Simulation summary

When a Pb dopant on an Al site in cubic aluminium arsenide is calculated with DD-RSH-CAM, the nearest-neighbour Pb–As distance, charge state +1 is 2.65 Å, the distance of the Pb atom from the lattice site, charge +1 is 0.09 Å, the nearest-neighbour Pb–As distance, charge state 0 is 2.70 Å, the distance of the Pb atom from the lattice site, charge 0 is 0.02 Å, the nearest-neighbour Pb–As distance, charge state -1 is 2.74 Å and the distance of the Pb atom from the lattice site, charge -1 is 0.87 Å.